First-principles data

Compound, Space group, System, Method, Net spin moment (charge 0) [μB], Net spin moment (charge -1) [μB], Net spin moment (charge -2) [μB], Net spin moment (charge -3) [μB]
monoclinic HfO2, P21/c, Al on Hf's site next to Ti on Hf's site, HSE06, 1, 0, 1, 2